Within r2SCAN meta-GGA, MgAg6In5 (C2/m) is found to have an interband ε2 (0.5 eV) of 145, an interband ε2 (0.75 eV) of 58, an interband ε2 (1 eV) of 32, an interband ε2 (1.25 eV) of 21, an interband ε2 (1.5 eV) of 18 and an interband ε2 (2 eV) of 13.
Within r2SCAN+rVV10, Sr2Rh3CuBi4 (P-4m2, #115) is found to have an interband ε2 (3 eV) of 6.7 and an interband ε2 (5 eV) of 8.5.
Within r2SCAN meta-GGA, Zr6In2Al (P-62m, #189) is found to have an interband ε2 (0.5 eV) of 35, an interband ε2 (0.75 eV) of 34, an interband ε2 (1 eV) of 30, an interband ε2 (1.25 eV) of 19, an interband ε2 (1.5 eV) of 24 and an interband ε2 (2 eV) of 16.
Ca2AuSi (P21/m) was studied in r2SCAN meta-GGA, where its interband ε2 (3 eV) equals 8.4 and its interband ε2 (5 eV) equals 5.1.
SrRh2B2 (I4/mmm, #139) was studied in r2SCAN meta-GGA, where its interband ε2 (0.5 eV) equals 39, its interband ε2 (0.75 eV) equals 23, its interband ε2 (1 eV) equals 17, its interband ε2 (1.25 eV) equals 14, its interband ε2 (1.5 eV) equals 10 and its interband ε2 (2 eV) equals 12.
Within r2SCAN meta-GGA, cubic perovskite BaNbO3 (Pm-3m) is found to have an interband ε2 (3 eV) of 0.54 and an interband ε2 (5 eV) of 3.0.
Within r2SCAN meta-GGA, Zr4C2Sb (Cmcm, #63) is found to have an interband ε2 (0.5 eV) of 39, an interband ε2 (0.75 eV) of 34, an interband ε2 (1 eV) of 33, an interband ε2 (1.25 eV) of 25, an interband ε2 (1.5 eV) of 21 and an interband ε2 (2 eV) of 13.
Within r2SCAN+rVV10, SrZn3Sb3 (P63/m) is found to have an interband ε2 (3 eV) of 15 and an interband ε2 (5 eV) of 7.4.